Crystal; Symmetry; System; Functional; Remark; Highest phonon wavenumber at q = 0 (without LO–TO splitting) [cm-1]
Cu6Si2O7; C2/m; -; MACE-MPA-0 (machine-learned potential); without LO-TO splitting; 1094
MnCoP; P-62m; -; SevenNet-l3i5 (machine-learned potential); without LO-TO splitting; 393
CBr4 phase II; -; at 6 GPa; rVV10; without LO-TO splitting; 625
Cr3Ni; Pm-3n; -; PET-OMat-S (machine-learned potential); without LO-TO splitting; 284
C8O4Te2; Pnnm; +2% biaxial strain in the (001) plane; rVV10; without LO-TO splitting; 1734
MnV5Cr2; I4/mmm; -; DFT-PBEsol; without LO-TO splitting; 332
HfAl4C5; R-3m; -; SevenNet-l3i5 (machine-learned potential); without LO-TO splitting; 699
Ru5Rh3; Im-3m; -; DFT-PBEsol; without LO-TO splitting; 226